Calculated properties

Formula, Case, Functional, Remark, Result
an adlayer of IrCp on Ir(111), 1.03 nm² cell, rev-vdW-DF2, not checked against measurements, "mean formation energy per adsorbate at 1.0 per nm², against Ir(s), CH₄(g) and H₂(g) 4.91 eV; mean formation energy per adsorbate at 1.9 per nm², against Ir(s), CH₄(g) and H₂(g) 5.10 eV; mean formation energy per adsorbate at 2.9 per nm², against Ir(s), CH₄(g) and H₂(g) 5.18 eV; mean formation energy per adsorbate at 3.9 per nm², against Ir(s), CH₄(g) and H₂(g) 5.30 eV"
acetylacetonate adsorbed on Ru(10-11), "1.59 nm² cell, acac: acetylacetonate", optB88-vdW//rev-vdW-DF2, not checked against measurements, "coverage-dependent average formation energy per adsorbate, θ = 0.6 nm⁻², relative to CH₄, H₂O and H₂ in the gas phase 2.92 eV; coverage-dependent average formation energy per adsorbate, θ = 1.3 nm⁻², relative to CH₄, H₂O and H₂ in the gas phase 2.93 eV; coverage-dependent average formation energy per adsorbate, θ = 1.9 nm⁻², relative to CH₄, H₂O and H₂ in the gas phase 2.92 eV; coverage-dependent average formation energy per adsorbate, θ = 2.5 nm⁻², relative to CH₄, H₂O and H₂ in the gas phase 3.18 eV; coverage-dependent average formation energy per adsorbate, θ = 3.2 nm⁻², relative to CH₄, H₂O and H₂ in the gas phase 3.41 eV; coverage-dependent average formation energy per adsorbate, θ = 3.8 nm⁻², relative to CH₄, H₂O and H₂ in the gas phase 3.80 eV"
an adlayer of atomic N on Al-terminated D023-ZrAl3(110), 1.47 nm² cell, rev-vdW-DF2, not checked against measurements; the surface itself rearranges; lies above a mixture of thinner and denser layers in rev-vdW-DF2, "adsorbate formation energy averaged over the layer, 4.1 nm⁻², with the chemical potential set by N₂(g) -1.29 eV; adsorbate formation energy averaged over the layer, 6.1 nm⁻², with the chemical potential set by N₂(g) -1.22 eV"
HCOO/Cu(111), slab cell with a surface area of 0.9 nm², r2SCAN+rVV10//rev-vdW-DF2, -, "coverage-dependent average formation energy per adsorbate, θ = 7.8 nm⁻², relative to H₂O, CH₄ and H₂ in the gas phase 1.48 eV; coverage-dependent average formation energy per adsorbate, θ = 8.9 nm⁻², relative to H₂O, CH₄ and H₂ in the gas phase 1.71 eV; coverage-dependent average formation energy per adsorbate, θ = 10.0 nm⁻², relative to H₂O, CH₄ and H₂ in the gas phase 1.92 eV"
SiF/TaSi₂(10-12) adlayer system with Si termination, slab cell with a surface area of 1.53 nm², rev-vdW-DF2, not checked against measurements; the surface itself rearranges; lies above a mixture of thinner and denser layers in rev-vdW-DF2, "coverage-dependent average formation energy per adsorbate, θ = 5.9 nm⁻², relative to HF, SiH₄ and H₂ in the gas phase -1.62 eV"
"CH/NiSi(111), Ni/Si-terminated surface", slab cell with a surface area of 1.16 nm², rev-vdW-DF2, not checked against measurements; the surface itself rearranges; lies above a mixture of thinner and denser layers in rev-vdW-DF2, "E_f per adsorbate at 8.6 nm⁻² (average, referenced to CH₄(g) and H₂(g)) 1.31 eV"
an adlayer of CHC on Si/Ti-terminated Ti5Si3(0001), 1.44 nm² cell, optB88-vdW//rev-vdW-DF2, not checked against measurements; its magnetic state may differ from rev-vdW-DF2's; the program warned about an electronic state, "E_f per adsorbate at 0.7 nm⁻² (average, referenced to CH₄(g) and H₂(g)) 0.92 eV; E_f per adsorbate at 2.8 nm⁻² (average, referenced to CH₄(g) and H₂(g)) 1.48 eV; E_f per adsorbate at 3.5 nm⁻² (average, referenced to CH₄(g) and H₂(g)) 1.82 eV; E_f per adsorbate at 5.6 nm⁻² (average, referenced to CH₄(g) and H₂(g)) 2.38 eV; E_f per adsorbate at 6.9 nm⁻² (average, referenced to CH₄(g) and H₂(g)) 2.70 eV"
"CH₃O/CoSi(100), Co/Si-terminated surface", slab cell with a surface area of 1.17 nm², RPBE//rev-vdW-DF2, "not checked against measurements; the surface itself rearranges; at best metastable in rev-vdW-DF2; may be far too high, as forms that rebuild the surface were set aside", "coverage-dependent average formation energy per adsorbate, θ = 12.8 nm⁻², relative to CH₄, H₂O and H₂ in the gas phase 2.46 eV"
atomic P adlayer on Si-terminated hexagonal MoSi₂(10-11), slab cell with a surface area of 1.07 nm², rev-vdW-DF2, not checked against measurements; the surface itself rearranges; at best metastable in rev-vdW-DF2; lies above a mixture of thinner and denser layers in rev-vdW-DF2, "E_f per adsorbate at 15.9 nm⁻² (average, referenced to PH₃(g) and H₂(g)) -0.33 eV"
an adlayer of CH3O on Si-terminated TiSi(210) (axes b < c < a), 0.97 nm² cell, RPBE//rev-vdW-DF2, not checked against measurements, "coverage-dependent average formation energy per adsorbate, θ = 1.0 nm⁻², relative to CH₄, H₂O and H₂ in the gas phase 0.44 eV; coverage-dependent average formation energy per adsorbate, θ = 2.1 nm⁻², relative to CH₄, H₂O and H₂ in the gas phase 0.43 eV; coverage-dependent average formation energy per adsorbate, θ = 3.1 nm⁻², relative to CH₄, H₂O and H₂ in the gas phase 0.47 eV; coverage-dependent average formation energy per adsorbate, θ = 4.1 nm⁻², relative to CH₄, H₂O and H₂ in the gas phase 0.49 eV; coverage-dependent average formation energy per adsorbate, θ = 6.2 nm⁻², relative to CH₄, H₂O and H₂ in the gas phase 0.81 eV; coverage-dependent average formation energy per adsorbate, θ = 8.2 nm⁻², relative to CH₄, H₂O and H₂ in the gas phase 1.06 eV"
adlayer of dmap on Ni(111), "1.32 nm² cell, dmap: 1-dimethylamino-2-propoxide", r2SCAN+rVV10//rev-vdW-DF2, not checked against measurements, "adsorbate formation energy, averaged over the adlayer at 0.8/nm², with respect to CH₄(g), H₂O(g), NH₃(g) and H₂(g) 3.01 eV; adsorbate formation energy, averaged over the adlayer at 1.5/nm², with respect to CH₄(g), H₂O(g), NH₃(g) and H₂(g) 3.11 eV; adsorbate formation energy, averaged over the adlayer at 2.3/nm², with respect to CH₄(g), H₂O(g), NH₃(g) and H₂(g) 3.25 eV; adsorbate formation energy, averaged over the adlayer at 3.0/nm², with respect to CH₄(g), H₂O(g), NH₃(g) and H₂(g) 3.73 eV; adsorbate formation energy, averaged over the adlayer at 3.8/nm², with respect to CH₄(g), H₂O(g), NH₃(g) and H₂(g) 3.96 eV"
adsorbed layer of H atoms on Si-terminated tetragonal WSi₂(112), slab cell with a surface area of 1.24 nm², RPBE//rev-vdW-DF2, not checked against measurements, "adsorbate formation energy averaged over the layer, 0.8 nm⁻², with the chemical potential set by H₂(g) -0.52 eV; adsorbate formation energy averaged over the layer, 2.4 nm⁻², with the chemical potential set by H₂(g) -0.49 eV; adsorbate formation energy averaged over the layer, 4.8 nm⁻², with the chemical potential set by H₂(g) -0.40 eV; adsorbate formation energy averaged over the layer, 7.2 nm⁻², with the chemical potential set by H₂(g) -0.35 eV; adsorbate formation energy averaged over the layer, 9.6 nm⁻², with the chemical potential set by H₂(g) -0.33 eV; adsorbate formation energy averaged over the layer, 12.1 nm⁻², with the chemical potential set by H₂(g) -0.19 eV"
an adlayer of NH on Al/Ni-terminated NiAl(110), 0.94 nm² cell, r2SCAN+rVV10//rev-vdW-DF2, not checked against measurements, "E_f per adsorbate at 1.1 nm⁻² (average, referenced to NH₃(g) and H₂(g)) -0.35 eV; E_f per adsorbate at 6.4 nm⁻² (average, referenced to NH₃(g) and H₂(g)) -0.46 eV; E_f per adsorbate at 8.5 nm⁻² (average, referenced to NH₃(g) and H₂(g)) -0.47 eV"
"CN/CoSi₂(110), Co/Si-terminated surface", slab cell with a surface area of 1.21 nm², r2SCAN+rVV10//rev-vdW-DF2, not checked against measurements, "coverage-dependent average formation energy per adsorbate, θ = 0.8 nm⁻², relative to CH₄, NH₃ and H₂ in the gas phase 2.47 eV; coverage-dependent average formation energy per adsorbate, θ = 3.3 nm⁻², relative to CH₄, NH₃ and H₂ in the gas phase 2.57 eV; coverage-dependent average formation energy per adsorbate, θ = 4.9 nm⁻², relative to CH₄, NH₃ and H₂ in the gas phase 2.54 eV; coverage-dependent average formation energy per adsorbate, θ = 6.6 nm⁻², relative to CH₄, NH₃ and H₂ in the gas phase 2.65 eV; coverage-dependent average formation energy per adsorbate, θ = 8.2 nm⁻², relative to CH₄, NH₃ and H₂ in the gas phase 2.78 eV; coverage-dependent average formation energy per adsorbate, θ = 9.9 nm⁻², relative to CH₄, NH₃ and H₂ in the gas phase 2.96 eV"
an adlayer of CN on Hf/N-terminated HfN(100), 1.03 nm² cell, r2SCAN+rVV10//rev-vdW-DF2, not checked against measurements, "coverage-dependent average formation energy per adsorbate, θ = 1.0 nm⁻², relative to CH₄, NH₃ and H₂ in the gas phase 1.41 eV; coverage-dependent average formation energy per adsorbate, θ = 2.9 nm⁻², relative to CH₄, NH₃ and H₂ in the gas phase 1.49 eV; coverage-dependent average formation energy per adsorbate, θ = 3.9 nm⁻², relative to CH₄, NH₃ and H₂ in the gas phase 1.53 eV; coverage-dependent average formation energy per adsorbate, θ = 4.9 nm⁻², relative to CH₄, NH₃ and H₂ in the gas phase 1.59 eV; coverage-dependent average formation energy per adsorbate, θ = 5.8 nm⁻², relative to CH₄, NH₃ and H₂ in the gas phase 1.67 eV; coverage-dependent average formation energy per adsorbate, θ = 6.8 nm⁻², relative to CH₄, NH₃ and H₂ in the gas phase 1.81 eV"
adlayer of CH₃O on the Si termination of MnP-type RhSi(011) in the b < a < c setting, slab cell with a surface area of 1.58 nm², r2SCAN+rVV10//rev-vdW-DF2, not checked against measurements; the surface itself rearranges, "coverage-dependent average formation energy per adsorbate, θ = 6.3 nm⁻², relative to CH₄, H₂O and H₂ in the gas phase 0.01 eV; coverage-dependent average formation energy per adsorbate, θ = 7.6 nm⁻², relative to CH₄, H₂O and H₂ in the gas phase 0.15 eV; coverage-dependent average formation energy per adsorbate, θ = 8.8 nm⁻², relative to CH₄, H₂O and H₂ in the gas phase 0.31 eV; coverage-dependent average formation energy per adsorbate, θ = 10.1 nm⁻², relative to CH₄, H₂O and H₂ in the gas phase 0.47 eV"
SiH* on Ni-terminated δ-Ni₂Si(100) (b < a < c), slab cell with a surface area of 1.05 nm², RPBE//rev-vdW-DF2, not checked against measurements; the surface itself rearranges, "E_f per adsorbate at 13.4 nm⁻² (average, referenced to SiH₄(g) and H₂(g)) -0.22 eV; E_f per adsorbate at 15.3 nm⁻² (average, referenced to SiH₄(g) and H₂(g)) 0.01 eV"
Si-terminated (021) surface of C49-TiSi₂ (indexed with a < c < b) with a layer of adsorbed Cl atoms, slab cell with a surface area of 1.36 nm², rev-vdW-DF2, "not checked against measurements; the surface itself rearranges; at best metastable in rev-vdW-DF2; may be far too high, as forms that rebuild the surface were set aside", "adsorbate formation energy averaged over the layer, 11.1 nm⁻², with the chemical potential set by Cl₂(g) -1.89 eV"
adlayer of TiCp on N/Ti-terminated TiN(100), slab cell with a surface area of 1.34 nm², r2SCAN+rVV10//rev-vdW-DF2, not checked against measurements, "mean formation energy per adsorbate at 0.7 per nm², against Ti(s), CH₄(g) and H₂(g) 5.60 eV; mean formation energy per adsorbate at 5.2 per nm², against Ti(s), CH₄(g) and H₂(g) 5.59 eV"
adlayer of EtCp on Al-terminated RuAl(100), slab cell with a surface area of 1.07 nm², RPBE//rev-vdW-DF2, not checked against measurements, "E_f per adsorbate at 0.9 nm⁻² (average, referenced to CH₄(g) and H₂(g)) 7.63 eV; E_f per adsorbate at 1.9 nm⁻² (average, referenced to CH₄(g) and H₂(g)) 7.68 eV; E_f per adsorbate at 2.8 nm⁻² (average, referenced to CH₄(g) and H₂(g)) 7.87 eV; E_f per adsorbate at 3.7 nm⁻² (average, referenced to CH₄(g) and H₂(g)) 8.22 eV"
an adlayer of Cp on Si-terminated NbSi2(10-12), 2.05 nm² cell, RPBE//rev-vdW-DF2, not checked against measurements, "E_f per adsorbate at 3.9 nm⁻² (average, referenced to CH₄(g) and H₂(g)) 7.12 eV; E_f per adsorbate at 4.4 nm⁻² (average, referenced to CH₄(g) and H₂(g)) 7.32 eV; E_f per adsorbate at 5.9 nm⁻² (average, referenced to CH₄(g) and H₂(g)) 7.92 eV"
an adlayer of SiF on Si-terminated Mo5Si3(110), 1.01 nm² cell, optB88-vdW//rev-vdW-DF2, not checked against measurements; at best metastable in rev-vdW-DF2, "coverage-dependent average formation energy per adsorbate, θ = 10.9 nm⁻², relative to HF, SiH₄ and H₂ in the gas phase -1.26 eV; coverage-dependent average formation energy per adsorbate, θ = 12.9 nm⁻², relative to HF, SiH₄ and H₂ in the gas phase -1.09 eV"
an adlayer of CH on Co(0001), 0.85 nm² cell, optB88-vdW//rev-vdW-DF2, not checked against measurements, "E_f per adsorbate at 1.2 nm⁻² (average, referenced to CH₄(g) and H₂(g)) 1.05 eV; E_f per adsorbate at 4.7 nm⁻² (average, referenced to CH₄(g) and H₂(g)) 1.02 eV; E_f per adsorbate at 7.1 nm⁻² (average, referenced to CH₄(g) and H₂(g)) 1.01 eV; E_f per adsorbate at 10.6 nm⁻² (average, referenced to CH₄(g) and H₂(g)) 1.10 eV; E_f per adsorbate at 14.1 nm⁻² (average, referenced to CH₄(g) and H₂(g)) 1.22 eV; E_f per adsorbate at 16.5 nm⁻² (average, referenced to CH₄(g) and H₂(g)) 1.36 eV"
CH₃C/Al₃Ta(110) adlayer system with Al termination, slab cell with a surface area of 1.4 nm², optB88-vdW//rev-vdW-DF2, not checked against measurements; the surface itself rearranges; at best metastable in rev-vdW-DF2, "E_f per adsorbate at 10.0 nm⁻² (average, referenced to CH₄(g) and H₂(g)) 2.60 eV"
an adlayer of Cp on Al/Rh-terminated RhAl(110), 1.77 nm² cell, r2SCAN+rVV10//rev-vdW-DF2, not checked against measurements, "E_f per adsorbate at 0.6 nm⁻² (average, referenced to CH₄(g) and H₂(g)) 5.47 eV; E_f per adsorbate at 1.1 nm⁻² (average, referenced to CH₄(g) and H₂(g)) 5.47 eV; E_f per adsorbate at 1.7 nm⁻² (average, referenced to CH₄(g) and H₂(g)) 5.53 eV; E_f per adsorbate at 2.3 nm⁻² (average, referenced to CH₄(g) and H₂(g)) 5.56 eV; E_f per adsorbate at 2.8 nm⁻² (average, referenced to CH₄(g) and H₂(g)) 5.68 eV; E_f per adsorbate at 3.4 nm⁻² (average, referenced to CH₄(g) and H₂(g)) 5.80 eV"
atomic N adlayer on Al-terminated Al₃Ti(110), slab cell with a surface area of 1.4 nm², RPBE//rev-vdW-DF2, not checked against measurements; the surface itself rearranges; lies above a mixture of thinner and denser layers in rev-vdW-DF2, "adsorbate formation energy averaged over the layer, 6.4 nm⁻², with the chemical potential set by N₂(g) -0.79 eV; adsorbate formation energy averaged over the layer, 8.6 nm⁻², with the chemical potential set by N₂(g) -0.88 eV"
Mo/N-terminated (001) surface of β-phase Mo₂N with a layer of adsorbed H atoms, slab cell with a surface area of 1.08 nm², optB88-vdW//rev-vdW-DF2, not checked against measurements, "adsorbate formation energy averaged over the layer, 0.9 nm⁻², with the chemical potential set by H₂(g) -0.40 eV; adsorbate formation energy averaged over the layer, 3.7 nm⁻², with the chemical potential set by H₂(g) -0.38 eV; adsorbate formation energy averaged over the layer, 5.6 nm⁻², with the chemical potential set by H₂(g) -0.34 eV; adsorbate formation energy averaged over the layer, 7.4 nm⁻², with the chemical potential set by H₂(g) -0.34 eV; adsorbate formation energy averaged over the layer, 11.1 nm⁻², with the chemical potential set by H₂(g) -0.31 eV; adsorbate formation energy averaged over the layer, 13.0 nm⁻², with the chemical potential set by H₂(g) -0.26 eV"
an adlayer of OH on Al/Ir-terminated IrAl(110), 1.02 nm² cell, optB88-vdW//rev-vdW-DF2, not checked against measurements, "E_f per adsorbate at 1.0 nm⁻² (average, referenced to H₂O(g) and H₂(g)) -0.66 eV; E_f per adsorbate at 3.9 nm⁻² (average, referenced to H₂O(g) and H₂(g)) -0.73 eV"
an adlayer of CN on Al/Co-terminated CoAl(110), 0.91 nm² cell, r2SCAN+rVV10//rev-vdW-DF2, not checked against measurements; the surface itself rearranges; at best metastable in rev-vdW-DF2; the slab's lower magnetic state isn't used, "coverage-dependent average formation energy per adsorbate, θ = 9.9 nm⁻², relative to CH₄, NH₃ and H₂ in the gas phase 2.71 eV"
SiH₃/NiSi₂(111) adlayer system with Si termination, slab cell with a surface area of 1.15 nm², RPBE//rev-vdW-DF2, not checked against measurements, "E_f per adsorbate at 7.8 nm⁻² (average, referenced to SiH₄(g) and H₂(g)) 0.30 eV; E_f per adsorbate at 8.7 nm⁻² (average, referenced to SiH₄(g) and H₂(g)) 0.57 eV; E_f per adsorbate at 9.5 nm⁻² (average, referenced to SiH₄(g) and H₂(g)) 0.80 eV"
"NH/ZrSi₂(021) adlayer (Si-terminated substrate, axes c < a < b)", slab cell with a surface area of 0.92 nm², r2SCAN+rVV10//rev-vdW-DF2, not checked against measurements; the surface itself rearranges; at best metastable in rev-vdW-DF2, "E_f per adsorbate at 18.6 nm⁻² (average, referenced to NH₃(g) and H₂(g)) -0.16 eV"
CHC/Rh(111), slab cell with a surface area of 1.01 nm², RPBE//rev-vdW-DF2, -, "E_f per adsorbate at 1.0 nm⁻² (average, referenced to CH₄(g) and H₂(g)) 3.20 eV; E_f per adsorbate at 2.0 nm⁻² (average, referenced to CH₄(g) and H₂(g)) 3.23 eV; E_f per adsorbate at 3.0 nm⁻² (average, referenced to CH₄(g) and H₂(g)) 3.25 eV"